Formula	Space group	System	Functional	Remark	Result
cubic PdMnHf$_{2}$	Fm$\bar{3}$m	-	DFT-LDA	-	ΔE$_{f}$ -0.42 eV/atom
rhombohedral ZnCdSSe	R3m	-	DFT-LDA	-	mean atomic volume 22.9 Å³/atom
triclinic Au$_{4}$Se$_{4}$Br$_{3}$F	P1	-	HLE16	-	electron band mass 0.44 m_0
tetragonal InBaSr$_{2}$	P4mm	-	DFT (PBEsol)	-	Θ$_{D}$ (elastic) 146.4 K
cubic SnRhZrLi	F$\bar{4}$3m	-	r2SCAN meta-GGA	-	mean atomic volume 16.7 Å³/atom
orthorhombic Ta$_{2}$Ba$_{2}$O$_{7}$	Imma	fixed Ba$_{2}$Bi$_{2}$O$_{7}$ cell	r2SCAN meta-GGA	without LO-TO splitting	ω$_{max}$(Γ) 752 cm-1
tetragonal AlPdCaSi$_{2}$	I$\bar{4}$m2	ε$_{biax}$ = +3.6% in the (100) plane, all other strains zero	SevenNet-l3i5 (machine-learned potential)	without LO-TO splitting	ω$_{max}$(Γ) 340 cm-1
orthorhombic Al$_{2}$Ga$_{2}$PSb$_{3}$	Pmm2	-	PET-MAD-S 1.6 (machine-learned potential)	-	bulk elastic modulus 55 GPa
trigonal ZrBaAs$_{2}$O$_{8}$	P$\bar{3}$	-	MS0	-	mean atomic volume 16.0 Å³/atom
tetragonal CuAuSrSi$_{2}$	I$\bar{4}$m2	+1.6% axial strain along [001] at fixed cross-section	MS2	-	N(E) within ~0.2 eV of E$_{F}$ 0.305 states/eV per atom
trigonal In$_{2}$AuPd	P$\bar{3}$m1	-3% (0001) biaxial strain	HSE06 hybrid DFT	-	N(E) within ~0.2 eV of E$_{F}$ 0.428 states/eV per atom; Fermi velocity averaged over the Fermi surface 9.367 10⁵ m/s; energy relative to the unstrained structure 5.429 meV per atom; average in-plane stress (tensile positive) -0.935 GPa
RbZnLuBr6	P312	-	HSE06 hybrid DFT	-	Θ$_{D}$ (elastic) 118.2 K
monoclinic AgLaCaTe$_{3}$	P2$_{1}$/m	-	DFT (PBEsol)	-	bulk elastic modulus 40 GPa
trigonal Al$_{2}$Mg$_{2}$Se$_{5}$	P$\bar{3}$m1	-	rVV10	without LO-TO splitting	ω$_{max}$(Γ) 446 cm-1
trigonal In$_{2}$B$_{2}$AsP$_{3}$	P3m1	-	r2SCAN meta-GGA	-	mass per unit volume 4.719 g/cm3; nearest-neighbor distance averaged over all atoms 2.125 angstrom; a-axis length 3.113 angstrom; lattice parameter c 17.57 angstrom; avg. NN distance at the B site (4 neighbors) 1.939 angstrom
monoclinic NaSiH	P2$_{1}$/m	-	HSE06 hybrid DFT	-	mean atomic volume 16.9 Å³/atom
rhombohedral InAu$_{3}$Sc$_{4}$	R$\bar{3}$m	-2% (10$\bar{1}$0) biaxial strain	PET-OMat-S (machine-learned potential)	-	mean atomic volume 20.1 Å³/atom
rhombohedral FeCsF$_{6}$	R$\bar{3}$m	-	DFT (PBEsol)	doubtful	electron band mass 5.57 m_0
orthorhombic Au$_{5}$Mo	Cmmm	-	r2SCAN+rVV10	not the ground state	ΔE$_{f}$ 0.23 eV/atom
Er3Sb2Te	P-3m1	on the lattice of Y3Sb2Te	HSE06 hybrid DFT	doubtful: the cell isn't fully relaxed	calculated VBM–CBM gap 0.00 eV
trigonal GaIn$_{2}$As$_{2}$Sb	P3m1	-	r2SCAN+SOC	-	mean atomic volume 28.7 Å³/atom
hexagonal In$_{2}$RuZr$_{6}$	P$\bar{6}$2m	-	HSE06 hybrid DFT	-	bulk elastic modulus 106 GPa
HfZrZnIn	P4mm	on the lattice of HfTiZnIn	DFT (PBEsol)	without LO-TO splitting	ω$_{max}$(Γ) 229 cm-1
orthorhombic CuLa$_{2}$	Pnnm	-	r2SCAN meta-GGA	-	N(E) within ~0.4 eV of E$_{F}$ 1.447 states/eV per atom; Drude plasma energy ħω_p averaged over directions 2.550 eV; ⟨ρλ⟩ (orientational average) 19.06 10⁻¹⁶ Ω m²